DFT results

When a neutral As atom on Si's site in clean Si(001)-2×1, strained by −1.5% in its plane (A_cell = 2.29 nm²) is calculated with HSE06-D3(BJ)//r²SCAN+rVV10 (remark: r2SCAN+rVV10 missed its lab check; a carrier lies partly on the slab's underside; its electronic state is in doubt; may include the trapping of the dopant's carrier), the segregation energy, ninth to sixth atomic layer, negative values favorable is -0.13 eV.

We ran rev-vdW-DF2//r²SCAN+rVV10 on a neutral In atom on Si's site in clean Si(001)-2×1 treated in a periodic cell of four dimers (in-plane supercell area 1.18 nm²) (remark: r2SCAN+rVV10 missed its lab check; may include the trapping of the dopant's carrier) and found that its sixth-layer segregation energy, referenced to the ninth layer, negative if favourable is -0.05 eV.

We ran r²SCAN+rVV10 on a neutral Ge atom on C's site in H-covered diamond(001)-2×1 (1.01 nm² cell) (remark: this method missed its lab check) and found that its sixth-layer segregation energy, referenced to the ninth layer, negative if favourable is -0.04 eV.